Nb3Te4 (niobium telluride) in No. 176, (0001) facet, film 9.1 angstroms in thickness
functional: LDA
remark: doubtful: it includes the strain energy of another functional's geometry
surface energy: 1.09 J/m2

rock-salt HfN in Fm-3m, (001) surface, 9.1 Å film
functional: PET-MAD-S 1.6 (machine-learned potential)
surface energy: 1.42 J/m2

tetragonal Heusler FeRh2Sb, (100) facet, film 6.1 angstroms in thickness
functional: MACE-MPA-0 (machine-learned potential)
surface energy: 1.46 J/m2

CuIn2 in C2/m, (010) surface, 5.3 Å film
functional: LDA
remark: doubtful: it includes the strain energy of another functional's geometry
surface energy: 0.70 J/m2

PbCl2-type ThS2 in No. 62, (001) facet, film 4.3 angstroms in thickness
functional: PET-MAD-S 1.6+D3(BJ) (machine-learned potential)
surface energy: 0.49 J/m2

NiPb3P4 (nickel lead phosphide) in No. 121, (100) facet, film 11.9 angstroms in thickness
functional: PBE
surface energy: 0.23 J/m2

Zr2AlN3 (zirconium aluminum nitride) in No. 139, (001) facet, film 13.3 angstroms in thickness
functional: PBEsol
surface energy: 1.82 J/m2

rock-salt BaSe in No. 225, (001) facet, film 16.7 angstroms in thickness
functional: r2SCAN+D3(BJ)
surface energy: 0.43 J/m2

PtCrSb2 in P-3m1, (10-10) surface, 14.3 Å film
functional: MACE-MPA-0 (machine-learned potential)
surface energy: 0.68 J/m2

MoB4 in Immm, (110) surface, 5.1 Å film
functional: PBE
surface energy: 1.98 J/m2

wurtzite MgTe in No. 186, (11-20) facet, film 9.1 angstroms in thickness
functional: LDA
remark: doubtful: it includes the strain energy of another functional's geometry
surface energy: 0.42 J/m2

SrZrGaSb (strontium zirconium gallium antimonide) in No. 38, (010) facet, film 6.3 angstroms in thickness
functional: PET-MAD-S 1.6 (machine-learned potential)
surface energy: 0.99 J/m2

intermetallic NiCuAl in No. 107, (100) facet, film 5.8 angstroms in thickness
functional: LDA
remark: doubtful: it includes the strain energy of another functional's geometry
surface energy: 2.26 J/m2

ordered NiGe0.5Si0.5 in No. 25, (110) facet, film 6.9 angstroms in thickness
functional: vdW-DF-cx
remark: doubtful: it includes the strain energy of another functional's geometry
surface energy: 1.28 J/m2

beta-HgS, (110) facet, film 4.2 angstroms in thickness
functional: r2SCAN+rVV10
remark: doubtful: it includes the strain energy of another functional's geometry
surface energy: 0.29 J/m2

Sc2GaN3 in I4/mmm, (110) surface, 8.8 Å film
functional: PBEsol
surface energy: 1.12 J/m2

antifluorite Mg2Pb, (110) facet, film 19.6 angstroms in thickness
functional: PBE
surface energy: 0.48 J/m2

MgGeN2 in R3m, (11-20) surface, 8.0 Å film
functional: PBEsol
surface energy: 1.26 J/m2

ZrNbN2 (zirconium niobium nitride) in No. 187, (11-20) facet, film 7.7 angstroms in thickness
functional: PET-OMat-S (machine-learned potential)
surface energy: 2.13 J/m2

beta-TaNO in P21/c, (010) surface, 7.6 Å film
functional: MACE-MPA-0+D3(BJ) (machine-learned potential)
surface energy: 3.12 J/m2

Ga5P2As3 in Cm, (010) surface, 3.9 Å film
functional: revPBE
remark: doubtful: it includes the strain energy of another functional's geometry
surface energy: 0.42 J/m2

HfTaSi in Pnma, (010) surface, 7.2 Å film
functional: optB88-vdW
remark: doubtful: it includes the strain energy of another functional's geometry
surface energy: 2.69 J/m2

Pt2Si (platinum silicide) in No. 189, (10-10) facet, film 11.2 angstroms in thickness
functional: r2SCAN+rVV10
remark: doubtful: it includes the strain energy of another functional's geometry
surface energy: 1.88 J/m2

brookite TiO2, (010) facet, film 4.6 angstroms in thickness
functional: LDA
remark: doubtful: it includes the strain energy of another functional's geometry
surface energy: 1.00 J/m2
experiment: TiO2 (brookite, Pbca): mean surface energy 1 J/m² (calorimetry)

MnP-type PdSi in Pnma, (100) surface, 13.9 Å film
functional: SevenNet-0 (machine-learned potential)
surface energy: 1.05 J/m2

trigonal BaSi2 in No. 164, (11-20) facet, film 6.1 angstroms in thickness
functional: PET-OMat-S (machine-learned potential)
surface energy: 0.48 J/m2

intermetallic PdIr in No. 166, (10-11) facet, film 4.7 angstroms in thickness
functional: PET-OMAD-S (machine-learned potential)
surface energy: 2.16 J/m2

intermetallic Au4Cu in No. 12, (001) facet, film 17.5 angstroms in thickness
functional: LDA
remark: doubtful: it includes the strain energy of another functional's geometry
surface energy: 1.19 J/m2
experiment: Cu0.2Au0.8 (alloy): mean surface energy 1.14 J/m² (1123 K)

ordered Mg0.5Zn0.5O in No. 12, (010) facet, film 7.5 angstroms in thickness
functional: PBEsol
surface energy: 1.95 J/m2

FePtNi2 in Pmmm, (110) surface, 6.2 Å film
functional: EAM (force field)
surface energy: 2.19 J/m2

scheelite-type ZrSiO4, (001) facet, film 5.3 angstroms in thickness
functional: PBE
surface energy: 0.82 J/m2

intermetallic Co2Cu2Al in No. 44, (110) facet, film 8.3 angstroms in thickness
functional: LDA
remark: doubtful: it includes the strain energy of another functional's geometry
surface energy: 2.22 J/m2